DFT results

Task: estimate the PBEsol result for Ba2 Ca1 Sr1 Te4 (P2/m, monoclinic).
Answer: hole mass (harmonic mean over directions) 0.343 m_e and energy of mixing from BaSrTe2 and BaCaTe2 in the R-3m structure 4.894 meV/atom

Q: What does r2SCAN give for Na9TaV2Te12 (P3m1)?
A: The hole mass (harmonic mean over directions) is 0.412 m_e.

Q: What does rVV10 give for vanadium pentoxide (V2O5) (P2_1/c, monoclinic) (remark: doubtful)?
A: The hole mass (harmonic mean over directions) is 4.886 m_e.

Q: What does r2SCAN+rVV10 give for Ga1 In1 La6 Mn2 S14 (P3, trigonal) (remark: not the ground state)?
A: The hole mass (harmonic mean over directions) is 2.729 m_e, the largest spin moment on one atom is 4.404 μB and the energy of mixing from La3MnGaS7 and La3MnInS7 in the P63 structure is 1.477 meV/atom.

Task: estimate the GAM result for Ag3Zn6GaB2O12 (I222) (remark: doubtful).
Answer: hole mass (harmonic mean over directions) 3.421 m_e

Task: estimate the r2SCAN+D3(BJ) result for YBiO4 (P2/c).
Answer: hole mass (harmonic mean over directions) 2.406 m_e

Q: What does LDA give for N1 O3 Sc3 (P2_1/m, monoclinic)?
A: The hole mass (harmonic mean over directions) is 1.173 m_e.

Task: estimate the LDA+U result for Cu1 Ir1 S2 (P2_1/m, monoclinic) (remark: doubtful).
Answer: hole mass (harmonic mean over directions) 0.716 m_e

Task: estimate the PBEsol result for Cd1 Ge4 N8 Zn3 (P1, triclinic).
Answer: hole mass (harmonic mean over directions) 0.513 m_e and energy of mixing from ZnGeN2 and CdGeN2 in the Pna21 structure 15.00 meV/atom

Q: What does r2SCAN+SOC give for YScAl2N4 (R3m)?
A: The hole mass (harmonic mean over directions) is 0.434 m_e.

Task: estimate the PBEsol result for calcium nitride fluoride (Ca2NF) (Fd-3m, cubic) (remark: doubtful).
Answer: hole mass (harmonic mean over directions) 2.910 m_e

Q: What does EV93 give for Sn3SiO8 (P3m1)?
A: The hole mass (harmonic mean over directions) is 3.187 m_e.

Q: What does r2SCAN give for Li2 Nb1 Se4 V1 (P-6m2, hexagonal)?
A: The hole mass (harmonic mean over directions) is 0.938 m_e.

Task: estimate the LDA result for K3InBr4 (I4/mmm).
Answer: hole mass (harmonic mean over directions) 0.443 m_e

Q: What does r2SCAN give for Ga2 Mg1 Te4 (I-42m, tetragonal) (remark: doubtful)?
A: The hole mass (harmonic mean over directions) is 0.312 m_e.

Task: estimate the LDA result for Cd5S2SeTe2 (Cm) (remark: doubtful: the gap is so narrow that the bands may be inverted).
Answer: hole mass (harmonic mean over directions) 0.083 m_e

Q: What does r2SCAN give for Ag4 S6 Se1 Te1 (P1, triclinic) (remark: doubtful)?
A: The hole mass (harmonic mean over directions) is 1.368 m_e.

Task: estimate the r2SCAN+D3(BJ) result for S1 Se1 W1 (Pnnm, orthorhombic).
Answer: hole mass (harmonic mean over directions) 0.741 m_e

Q: What does HSE06 give for Ag1 Bi1 F4 (I4_1md, tetragonal) (remark: doubtful)?
A: The hole mass (harmonic mean over directions) is 2.036 m_e.

Task: estimate the PBEsol result for ZrSnSiGeO8 (I-4m2).
Answer: hole mass (harmonic mean over directions) 2.428 m_e, shear modulus (Hill average) 86.50 GPa, Young's modulus (Hill average) 226.3 GPa, elastic constant C11 342.7 GPa, elastic constant C12 61.56 GPa and elastic constant C13 139.4 GPa

Task: estimate the vdW-DF-cx result for Ga2 N2 O1 S1 Zn2 (Pm, monoclinic) (remark: doubtful: the gap is so narrow that the bands may be inverted).
Answer: hole mass (harmonic mean over directions) 0.260 m_e

Task: estimate the rVV10 result for a free-standing 2D crystal of yttrium bromide (YBr3) (R-3, rhombohedral) (1-layer) (remark: doubtful).
Answer: hole mass (harmonic mean over directions) 1.514 m_e

Task: estimate the r2SCAN result for Cl4 Cr1 Cs2 I2 In1 (I4/mmm, tetragonal).
Answer: hole mass (harmonic mean over directions) 0.183 m_e and largest spin moment on one atom 2.947 μB

Task: estimate the PBEsol result for Ca1 Mg3 O12 Ti4 (Pm, monoclinic).
Answer: hole mass (harmonic mean over directions) 0.906 m_e